Simulation summary

PBEsol with the coupling to phonons predicts that LaRuGeO (space group P4/nmm) has a Sommerfeld coefficient γ of 6.78 mJ/(mol K²). r²SCAN predicts that ordered BiI₂.₅Cl₀.₅ (space group Cm, No. 8) has an electronic permittivity by r2SCAN of 6.12. the Wannier-Mott model (on r2SCAN's masses and permittivity) predicts that Na2ZnSiSe4 (space group Pc) has a radius of the exciton by the Wannier-Mott model of 13.8 Å and a binding energy of the exciton by the Wannier-Mott model of 0.105 eV. r²SCAN predicts that orthorhombic BaNi₂P₄ has a density of 5.12 g/cm³, an energy above competing phases of -15 meV/atom, a cohesive energy of 4.32 eV/atom and a states at Fermi level of 0.27 per eV per atom. phonons alone in r2SCAN, at 300 K gives ZrCuSiP (space group P4/nmm, No. 129) a mean free path of electrons at 300 K in r2SCAN of 21.5 nm. r²SCAN predicts that Ti₃Cr₃BP₂ (space group P-62m, No. 189) has a volume of 12 Å³ per atom. r²SCAN predicts that Li₃WO₃N (space group Pc, No. 7) has a volume of 9 Å³ per atom. r²SCAN gives LaNiGe (space group I4₁md, No. 109) a volume of 21 Å³ per atom.